DFT results

Within WC, Pb substituting for In in InPO4 (I41/amd) (1 in 8) is found to have a M_tot per cell of 0.949 Bohr magnetons and a max. atomic spin moment m_s of 0.298 Bohr magnetons.
The neutral manganese self-interstitial (Mnᵢ) in trigonal AsI₆MnTl (P312) (27-atom cell) was studied in r2SCAN meta-GGA, where its M_tot per cell equals 20 Bohr magnetons and its max. atomic spin moment m_s equals 4.613 Bohr magnetons.
Within DFT (PBEsol), palladium substituting for indium (PdIn) in epsilon-In₂S₃ (6.25% Pd) (remark: doubtful: the moment doesn't fit the electron count, so bands are partly filled on this k-mesh) is found to have a M_tot per cell of 0.749 Bohr magnetons and a max. atomic spin moment m_s of 0.258 Bohr magnetons.
Hafnium substituting for scandium (HfSc) in orthorhombic CrMgS₄Sc (Imma) (1 in 4) was studied in r2SCAN meta-GGA (remark: doubtful: the moment doesn't fit the electron count, so bands are partly filled on this k-mesh), where its M_tot per cell equals 12.86 Bohr magnetons and its max. atomic spin moment m_s equals 3.078 Bohr magnetons.
A neutral Sn-on-S antisite (site 5 of 8) in Ti2SnPtS8 (P3m1) (36-atom cell) was studied in rev-vdW-DF2, where its M_tot per cell equals 0.058 Bohr magnetons and its max. atomic spin moment m_s equals 0.010 Bohr magnetons.
Within DFT-LDA, neutral mercury on the sulfur site (HgS) (site 1 of 4) in rhombohedral Cd₆HgS₄Se₃ (R3m) (42-atom cell) (remark: doubtful) is found to have a M_tot per cell of 0.000 Bohr magnetons.
Within r²SCAN+D3(BJ)-ATM, germanium substituting for tantalum (GeTa) in beta-Li₃O₄Ta (1 in 4) is found to have a M_tot per cell of 1 Bohr magnetons and a max. atomic spin moment m_s of 0.443 Bohr magnetons.
Within DFT (PBEsol), a neutral vacant gallium site (VGa) (site 4 of 4) in monoclinic AlGa₄In₃Sb₈ (Cm) (48-atom cell) (remark: doubtful: the moment doesn't fit the electron count, so bands are partly filled on this k-mesh) is found to have a M_tot per cell of 0.553 Bohr magnetons and a max. atomic spin moment m_s of 0.061 Bohr magnetons.
Hf substituting for Cu in CuMoO4-III (P-1) (1 in 4) was studied in r2SCAN meta-GGA (remark: not the ground state), where its M_tot per cell equals 1 Bohr magnetons and its max. atomic spin moment m_s equals 0.328 Bohr magnetons.
Within HSE06 hybrid DFT, Pb substituting for Nb in BaNb2O6 (Pbam) (25% Pb) (remark: doubtful) is found to have a M_tot per cell of 1 Bohr magnetons.
A neutral vacant scandium site (VSc) in tetragonal HfO₆ScTa (P4₂nm) (36-atom cell) was studied in DFT (PBEsol) (remark: doubtful: the moment doesn't fit the electron count, so bands are partly filled on this k-mesh), where its M_tot per cell equals 1.732 Bohr magnetons and its max. atomic spin moment m_s equals 0.475 Bohr magnetons.
Ir substituting for Sr in SrSiO3 (Pm-3m) (1 in 8) was studied in rev-vdW-DF2, where its M_tot per cell equals 3.002 Bohr magnetons and its max. atomic spin moment m_s equals 2.358 Bohr magnetons.
Neutral fluorine in an interstitial position (Fᵢ) in trigonal BaCoO₆Os (P312) (27-atom cell) was studied in r²SCAN+rVV10, where its M_tot per cell equals 2 Bohr magnetons and its max. atomic spin moment m_s equals 0.491 Bohr magnetons.
Cobalt substituting for palladium (CoPd) in rhombohedral AuInPd₂Sc₄ (R-3m) (1 in 8) was studied in DFT (PBEsol) (remark: doubtful), where its M_tot per cell equals 0.052 Bohr magnetons.
S substituting for I in Rb2MgCl2I2 (I4/mmm) (1 in 10) was studied in DFT (PBEsol), where its M_tot per cell equals 1 Bohr magnetons and its max. atomic spin moment m_s equals 0.613 Bohr magnetons.
Phosphorus substituting for oxygen (PO) (site 2 of 8) in ivsite (HNa₃O₈S₂) (1 in 32) was studied in TASK, where its M_tot per cell equals 1.001 Bohr magnetons and its max. atomic spin moment m_s equals 0.440 Bohr magnetons.